- NaLa₁₂Sn₂VO₂₄ (P1): r2SCAN (remark: the magnetic order is undecided) magnetic moment 0.05 Bohr magnetons per atom
- Na3YI2Br4 (P21/c), (101) surface: r2SCAN γ_surf 0.16 J/m²
- Ba₂SrAs₂ (P2₁/c): r2SCANh calculated smallest direct band-gap energy E_g,dir 1.58 eV, mass density 4.10 g cm⁻³, signed distance to the hull of all other phases (positive above) 46 meV/atom
- BeSi₄O₉ (Ccc2): PBE0 formation enthalpy -2.89 eV per atom
- CaRhSn (Pnma): r2SCAN volume 22.0 Å³/atom
- LaTiN₂ (P4/nmm): a learned potential, on a structure that the potential relaxed and DFT didn't volume after relaxation with a machine-learning interatomic potential instead of DFT 14.22 Å³/atom, MLFF formation energy E_form of the MLFF-optimised structure without DFT re-optimisation -1.514 eV per atom, ΔE_MLIP vs. competing phases (MLIP-relaxed, not DFT-relaxed) 109 meV/atom
- SrY₃Si₄ (Cmcm): r2SCAN+rVV10 volume 22.8 Å³/atom
- MnAlSi (I4mm): r2SCAN mass density 5.13 g cm⁻³, signed distance to the hull of all other phases (positive above) 30 meV/atom, cohesion energy 4.12 eV per atom